DFT results

## AlGaSe3 (No. 36)
r2SCAN+D3(BJ) results
unit cell dimension a: 3.779 angstrom
lattice constant b: 19.47 angstrom
cell parameter along the c axis: 6.177 angstrom
crystallographic density Dx: 4.876 g/cm3
mean NN distance: 2.410 angstrom
shortest bond length from Al to its first coordination sphere: 2.504 angstrom